Calculated properties

r²SCAN+rVV10 run on strontium zirconate (010) (Pnma) deposited on Sr3Sn2O7(100) (Cmcm) finished: work of separation = 2.73 J/m², shortest distance across = 2.09 Å, interface dipole = 1.44 eV
r²SCAN+rVV10 run on BaMoO3(111) (Pm-3m) deposited on cadmium(0001) (P63/mmc) finished: work of separation = 1.25 J/m², shortest distance across = 2.95 Å, contact potential = -0.162 eV
r²SCAN+rVV10 run on Pm-3m SrTiO3(100) on R-3m LiCoO2(10-14) finished: work of separation = 2.54 J/m², shortest distance across = 1.95 Å, interface dipole = 0.0187 eV
r²SCAN+rVV10 run on lead sulfide (100) (Fm-3m) deposited on strontium zirconate (010) (Pnma) finished: work of separation = 1.33 J/m², shortest distance across = 2.65 Å, interface dipole = 0.454 eV
r²SCAN+rVV10 run on sodium(100) (Im-3m) deposited on titanium monoboride (101) (Pnma), fit 3 finished: work of separation = 1.21 J/m², shortest distance across = 2.54 Å, contact potential = -1.31 eV
r²SCAN+rVV10 run on calcium titanate (010) (Pnma) deposited on arsenic telluride (001) (C2/m) finished: work of separation = 0.467 J/m², shortest distance across = 1.78 Å, interface dipole = -1.84 eV
r²SCAN+rVV10 run on SrAu2O4(110) (I41/a) deposited on Ga2AsP(100) (P-4m2) [zincblende (110)] finished: work of separation = 2.10 J/m², shortest distance across = 1.66 Å, interface dipole = 0.126 eV
r²SCAN+rVV10 run on samarium(0001) (P63/mmc) deposited on LaMg2(111) (Fd-3m) finished: work of separation = 2.07 J/m², shortest distance across = 3.35 Å, contact potential = -0.450 eV
r²SCAN+rVV10 run on bismuth oxyselenide (112) (I4/mmm) deposited on potassium arsenide (0001) (P63/mmc), fit 2 finished: work of separation = 0.951 J/m², shortest distance across = 2.49 Å, interface dipole = 2.14 eV
r²SCAN+rVV10 run on Cmc21 MoP2(010) on Fm-3m TaN(100) finished: work of separation = 1.79 J/m², shortest distance across = 2.55 Å, contact potential = 1.82 eV
r²SCAN+rVV10 run on R3m MoS2(0001) on P-3m1 Ge2As2Te5(0001) finished: work of separation = 0.299 J/m², shortest distance across = 3.56 Å, interface dipole = 0.163 eV
r²SCAN+rVV10 run on Ta(110) on Hf-ended SrHfO3(101) (orthorhombic perovskite structure) (remark: this method failed a lab check: a work of adhesion's change between two substrates) finished: work of separation = 1.99 J/m², work of adhesion (at most twice the metal's surface energy) = 1.99 J/m², contact angle = 108 degrees
r²SCAN+rVV10 run on Cs2Se3(110) (Cmc21) deposited on sodium yttrium sulfide (0001) (R-3m), fit 3 finished: work of separation = 0.467 J/m², shortest distance across = 2.82 Å, interface dipole = 0.924 eV
r²SCAN+rVV10 run on CuAl(11-2) (C2/m) deposited on TiPtSn(110) (F-43m) (remark: this method failed a lab check: work of separation) finished: work of separation = 2.76 J/m²
r²SCAN+rVV10 run on lithium(100) (Im-3m) deposited on gallium nitride (110) (F-43m) (remark: this method failed a lab check: work of separation) finished: work of separation = 2.24 J/m²
r²SCAN+rVV10 run on Sb(0001) on TaN-ended TaN(10−11) (tungsten carbide structure) finished: work of separation = 1.40 J/m², work of adhesion (at most twice the metal's surface energy) = 0.601 J/m², contact angle = 0 degrees, spacing = 2.54 Å
r²SCAN+rVV10 run on Fd-3m ZnGa2O4(110) on P21/c Pb2O3(10-1) finished: work of separation = 1.65 J/m², shortest distance across = 1.85 Å, interface dipole = 1.23 eV
r²SCAN+rVV10 run on magnesium titanate (01-12) (R-3) deposited on CuBSe2(101) (I-42d), fit 2 finished: work of separation = 0.801 J/m², shortest distance across = 1.38 Å, interface dipole = -1.23 eV
r²SCAN+rVV10 run on aluminum arsenide (110) (F-43m) deposited on barium magnesium tungstate (100) (Fm-3m), fit 3 finished: work of separation = 1.06 J/m², shortest distance across = 1.79 Å, interface dipole = 1.51 eV
r²SCAN+rVV10 run on tungsten(110) on a Mo-terminated molybdenum monocarbide (0001) substrate finished: work of separation = 6.19 J/m², work of adhesion (at most twice the metal's surface energy) = 6.19 J/m², contact angle = 54.4 degrees, spacing = 2.33 Å
r²SCAN+rVV10 run on zirconium disilicide (021) (Cmcm) deposited on scandium monogermanide (010) (Cmcm) finished: work of separation = 1.93 J/m², shortest distance across = 2.45 Å, contact potential = 2.00 eV
r²SCAN+rVV10 run on MgBe2N2(10-11) (P-3m1) deposited on gallium oxide (100) (C2/m) finished: work of separation = 1.75 J/m², shortest distance across = 1.68 Å, interface dipole = -0.690 eV
r²SCAN+rVV10 run on protactinium nitride (110) (Fm-3m) deposited on LiZn(110) (Fd-3m) finished: work of separation = 1.75 J/m², shortest distance across = 2.09 Å, contact potential = -1.10 eV
r²SCAN+rVV10 run on C2/m SrBi2O4(100) on F-43m InAs(110) finished: work of separation = 0.451 J/m², shortest distance across = 2.28 Å, interface dipole = -1.88 eV
r²SCAN+rVV10 run on FeCo(110) (Pm-3m) deposited on ruthenium diphosphide (010) (Pnnm) (remark: this method failed a lab check: work of separation) finished: work of separation = 3.23 J/m²
r²SCAN+rVV10 run on P63/mmc Ti3Al(0001) on P-3m1 CaCd2P2(0001) (remark: this method failed a lab check: work of separation) finished: work of separation = 2.05 J/m²
r²SCAN+rVV10 run on strontium peroxide (001) (I4/mmm) deposited on lanthanum stannate (100) (Fd-3m) finished: work of separation = 0.471 J/m², shortest distance across = 2.37 Å, interface dipole = -0.532 eV
r²SCAN+rVV10 run on molybdenum dioxide (100) (P21/c) deposited on calcium orthovanadate (100) (C2/m), fit 2 (remark: this method failed a lab check: work of separation) finished: work of separation = 0.932 J/m²
r²SCAN+rVV10 run on strontium(111) on a hafnium carbide (001) substrate finished: work of separation = 1.23 J/m², work of adhesion (at most twice the metal's surface energy) = 0.859 J/m², contact angle = 0 degrees, spacing = 2.67 Å
r²SCAN+rVV10 run on palladium monotelluride (10-10) (P63/mmc) deposited on strontium titanate (100) (Pm-3m) (remark: this method failed a lab check: work of separation) finished: work of separation = 0.428 J/m²
r²SCAN+rVV10 run on indium monoselenide (0001) (P63/mmc) deposited on lanthanum fluorosulfide (001) (P4/nmm) finished: work of separation = 0.235 J/m², shortest distance across = 3.48 Å, interface dipole = -0.171 eV
r²SCAN+rVV10 run on P63/mmc Zr(0001) on P63/mmc WS2(0001) (remark: this method failed a lab check: work of separation) finished: work of separation = 2.15 J/m²